First-principles data

Crystal, Case, Functional, Remark, Fermi level above the monoclinic HfO2 VBM at which charge states +2 and 0 have equal formation energy [eV], Fermi level above the monoclinic HfO2 VBM at which charge states 0 and -2 have equal formation energy [eV]
V_O + 2 H near the m-HfO2(001)/a-SiO2 interface, 2.5 Å into the monoclinic HfO2 from interface 1, HISS, one site in one model; the same calculation in HSE06 missed its lab check, 4.28, 5.93